Calculated properties

An In atom (bonded to 5 O; 2.68 Å from the defect) at interstitial H (charge -1; as a hydroxyl; nearest metals Zn at 2.4 Å, Ga at 2.4 Å, Zn at 2.5 Å, In at 2.7 Å and In at 2.8 Å) in non-crystalline InGaZnO4 was studied in HSE06 on r²SCAN geometries (remark: such values missed their lab check, which had only other elements; a learned potential made the glass; metals trap two of the electrons, and in HSE06 such forms are almost never as stable as charge +1), where its quadrupole coupling C_Q of ¹¹⁵In equals -349 MHz.